Task: estimate the transition-state theory on HSE06-D3(BJ)//r²SCAN+rVV10 with a CCSD(T) cluster correction result for the reaction O-SiH2(NEt2)* + NH2 → O-SiH(NEt2)* + NH3 (hydrogen abstraction by a radical; following O-H* + SiH2(NEt2)2 → O-SiH2(NEt2)* + HNEt2; the grafted Si is bonded to one O of the surface) on (101)-oriented alpha-cristobalite SiO2 with a silanol number of 4.9 OH/nm2 (all single silanols) (periodic cell with a 1.63 nm² cross section) (remark: not checked against measurements; depends by tenths of an eV on whether the radical is hydrogen-bonded; depends on whether the radical takes a hydrogen bond).
Answer: base-10 logarithm of the forward reaction rate (s⁻¹ per vacant site) for the gaseous reactant at 1 Torr and 100 °C 2.2, base-10 logarithm of the forward reaction rate (s⁻¹ per vacant site) for the gaseous reactant at 1 Torr and 200 °C 2.2, base-10 logarithm of the forward reaction rate (s⁻¹ per vacant site) for the gaseous reactant at 1 Torr and 300 °C 2.2, base-10 logarithm of the forward reaction rate (s⁻¹ per vacant site) for the gaseous reactant at 1 Torr and 400 °C 2.2, log10(kf/s⁻¹) at 100 °C starting from the adsorbed pre-reaction complex 8.5 and log10(kf/s⁻¹) at 200 °C starting from the adsorbed pre-reaction complex 9.2

Task: estimate the scalar-relativistic LDA result for an isolated pair of neutral V and Ba atoms (lowest electronic state found, relative to the separate atoms) (remark: not checked against measurements).
Answer: energy relative to the separated atoms at R = 1.3 Å 44.35 eV, energy relative to the separated atoms at R = 1.4 Å 28.38 eV, energy relative to the separated atoms at R = 1.5 Å 17.84 eV, energy relative to the separated atoms at R = 1.6 Å 10.84 eV, energy relative to the separated atoms at R = 1.8 Å 3.257 eV and energy relative to the separated atoms at R = 2 Å 0.038 eV

Task: estimate the PBE0-D3(BJ)//ωB97X-D3(BJ) result for the reaction RuBr(CO)3(g) → RuBr(CO)2(g) + CO(g) (remark: not checked against measurements).
Answer: bond strength (BDE, 0 K) 1.34 eV

Q: What does r²SCAN+rVV10 give for one H2 molecule in a-Al2O3 (single-cell bottleneck in a ring containing 4 aluminum and 4 oxygen atoms, center-to-nearest-atom distance 1.88 Å in the pristine glass, closest approach 1.99 Å between H and O, evaluated at the transition state) (remark: a learned potential made the glass)?
A: The molecular Bader charge is -0.07 e, the molecular bond length d is 0.740 Å, the max. glass-atom displacement is 0.24 Å and the glass strain energy is 0.45 eV.